DFT results

| Formula | Symmetry | Functional | Result |
|---|---|---|---|
| trigonal In6Mg10Zn | P-31m | r2SCAN | nearest neighbours (Mg–Zn) 2.79 Å; nearest neighbours (Mg–In) 2.95 Å; nearest neighbours (Mg–Mg) 3.01 Å |
| orthorhombic NS2Y3 | Immm | r2SCAN | nearest neighbours (Y–N) 2.44 Å; nearest neighbours (Y–S) 2.71 Å |